First-principles data

Compound  Symmetry  Theory  Bulk modulus [GPa]
La7Nb  Fm-3m  LDA  40
Sc10Pt9  I4/m  r2SCAN  135
BeHgSi2As4  I-4  r²SCAN+rVV10  78
Sc2Ru3RhAl4  P4/mmm  r2SCAN  167
NiNb7V7AsO32  P1  r²SCAN+U  212
Nd2CuInS5  Pnma  r2SCAN  87
YZr2V3N3  Pmm2  r2SCAN  190
Sr2Ca2Be3(SO4)F12  P1  r²SCAN+rVV10  76
Rb2Ba3Mo3Re2O20  I41/a  r2SCAN  45
SrTa4O11  P6322  r2SCAN  188
ScPt7  I4/mmm  r2SCAN  239
Zn3BeTe4  Pmn21  r²SCAN+rVV10  54
Na2(BH4)Cl  I41/a  r²SCAN+rVV10  27
GeNb2Te4  P2/m  r²SCAN+rVV10  40
Zr3Sb2N2  R-3m  r2SCAN  54
ordered Rb0.5Na0.5CuO2  Pnma  r2SCAN  38